When ZnAtO₃(OH) [No. 9] is calculated with DFT-r2SCAN, the Vzz at the Zn nucleus is -5.47 ×10²¹ V/m², the η of the EFG at Zn is 0.85, the Zn quadrupolar coupling constant CQ (absolute value) is 16.1 MHz, the Zn NQR frequency ν_NQR (highest line) is 4.37 MHz, the Vzz at the At nucleus is -69.6 ×10²¹ V/m² and the η of the EFG at At is 0.65. We ran DFT-r2SCAN on Sc3ZnAl3Ge2 [P-62m] and found that its Vzz at the Sc nucleus is 0.76 ×10²¹ V/m², its η of the EFG at Sc is 0.38, its Sc quadrupolar coupling constant CQ (absolute value) is 4.07 MHz, its Sc NQR frequency ν_NQR (highest line) is 0.858 MHz, its Vzz at the Zn nucleus is -1.98 ×10²¹ V/m² and its η of the EFG at Zn is 0.00. When Ca2Ni3CuSi4 [P-4m2] is calculated with DFT-r2SCAN, the Vzz at the Ca nucleus is 1.22 ×10²¹ V/m², the η of the EFG at Ca is 0.23, the Ca quadrupolar coupling constant CQ (absolute value) is 1.20 MHz, the Ca NQR frequency ν_NQR (highest line) is 0.256 MHz, the Vzz at the Cu nucleus is 1.34 ×10²¹ V/m² and the η of the EFG at Cu is 0.00. When Mg₂MnB₆ (magnesium manganese boride) [No. 55] is calculated with DFT-r2SCAN, the Vzz at the Mn nucleus is 5.10 ×10²¹ V/m², the η of the EFG at Mn is 0.38, the Mn quadrupolar coupling constant CQ (absolute value) is 40.7 MHz and the Mn NQR frequency ν_NQR (highest line) is 11.9 MHz. When the Y-Pd-Ga compound Y₃PdGa₅ [No. 189] is calculated with DFT-r2SCAN, the Vzz at the Y nucleus is -4.78 ×10²¹ V/m², the η of the EFG at Y is 0.24 and the Vzz at the Pd nucleus is 0.03 ×10²¹ V/m². We ran DFT-r2SCAN on K2TaTe3O12 [R-3m] and found that its Vzz at the K nucleus is -0.12 ×10²¹ V/m², its η of the EFG at K is 0.00, its K quadrupolar coupling constant CQ (absolute value) is 0.173 MHz, its K NQR frequency ν_NQR (highest line) is 0.087 MHz, its Vzz at the Ta nucleus is -6.67 ×10²¹ V/m² and its η of the EFG at Ta is 0.00. We ran DFT-r2SCAN on the La-Co-Ga compound La₂Co₃Ga [No. 69] and found that its Vzz at the Ga nucleus is 7.09 ×10²¹ V/m², its η of the EFG at Ga is 0.12, its Ga quadrupolar coupling constant CQ (absolute value) is 29.3 MHz and its Ga NQR frequency ν_NQR (highest line) is 14.7 MHz. When CsAmTe₂ (cesium americium telluride) [No. 166] is calculated with r2SCAN+rVV10, the Vzz at the Cs nucleus is -9.17 ×10²¹ V/m², the η of the EFG at Cs is 0.00, the Cs quadrupolar coupling constant CQ (absolute value) is 0.760 MHz, the Cs NQR frequency ν_NQR (highest line) is 0.163 MHz, the Vzz at the Te nucleus is 2.35 ×10²¹ V/m² and the η of the EFG at Te is 0.00. When C₇H₇NO [No. 14] is calculated with r2SCAN+rVV10, the Vzz at the O nucleus is -15.1 ×10²¹ V/m², the η of the EFG at O is 0.04, the O quadrupolar coupling constant CQ (absolute value) is 9.33 MHz, the O NQR frequency ν_NQR (highest line) is 2.80 MHz, the Vzz at the N nucleus is -3.85 ×10²¹ V/m² and the η of the EFG at N is 0.30. When Y₃Zr₃NbN₈ (yttrium zirconium niobium nitride) [No. 166] is calculated with DFT-r2SCAN, the Vzz at the Y nucleus is -4.89 ×10²¹ V/m², the η of the EFG at Y is 0.53, the Vzz at the Zr nucleus is 2.10 ×10²¹ V/m², the η of the EFG at Zr is 0.64, the Zr quadrupolar coupling constant CQ (absolute value) is 8.95 MHz and the Zr NQR frequency ν_NQR (highest line) is 2.51 MHz. When Cu₂Ga₂Se₃S [No. 5] is calculated with DFT-r2SCAN, the Vzz at the Cu nucleus is -1.48 ×10²¹ V/m², the η of the EFG at Cu is 0.74, the Cu quadrupolar coupling constant CQ (absolute value) is 7.86 MHz, the Cu NQR frequency ν_NQR (highest line) is 4.27 MHz, the Vzz at the Ga nucleus is -0.43 ×10²¹ V/m² and the η of the EFG at Ga is 0.69. We ran DFT-r2SCAN on Pt₂RhSb (platinum rhodium antimonide) [No. 65] and found that its Vzz at the Rh nucleus is 7.39 ×10²¹ V/m², its η of the EFG at Rh is 0.98, its Vzz at the Sb nucleus is -12.3 ×10²¹ V/m², its η of the EFG at Sb is 0.23, its Sb quadrupolar coupling constant CQ (absolute value) is 162 MHz and its Sb NQR frequency ν_NQR (highest line) is 48.1 MHz. We ran DFT-r2SCAN on Ni₃AsP [No. 14] and found that its Vzz at the As nucleus is -8.31 ×10²¹ V/m², its η of the EFG at As is 0.53, its As quadrupolar coupling constant CQ (absolute value) is 62.5 MHz, its As NQR frequency ν_NQR (highest line) is 32.7 MHz, its Vzz at the P nucleus is 2.80 ×10²¹ V/m² and its η of the EFG at P is 0.37. We ran r2SCAN+rVV10 on RbCdSnBr6 [P-31c] and found that its Vzz at the Sn nucleus is -0.30 ×10²¹ V/m², its η of the EFG at Sn is 0.01, its Vzz at the Br nucleus is -21.4 ×10²¹ V/m², its η of the EFG at Br is 0.92, its Br quadrupolar coupling constant CQ (absolute value) is 160 MHz and its Br NQR frequency ν_NQR (highest line) is 90.2 MHz. We ran DFT-r2SCAN on Ni₄GaSi (nickel gallium silicide) [No. 26] and found that its Vzz at the Ga nucleus is 4.60 ×10²¹ V/m², its η of the EFG at Ga is 0.09, its Ga quadrupolar coupling constant CQ (absolute value) is 19.0 MHz, its Ga NQR frequency ν_NQR (highest line) is 9.51 MHz, its Vzz at the Si nucleus is 3.03 ×10²¹ V/m² and its η of the EFG at Si is 0.04. We ran DFT-r2SCAN on La₄O₃N [No. 65] and found that its Vzz at the N nucleus is -0.13 ×10²¹ V/m², its η of the EFG at N is 0.28, its N quadrupolar coupling constant CQ (absolute value) is 0.063 MHz and its N NQR frequency ν_NQR (highest line) is 0.051 MHz.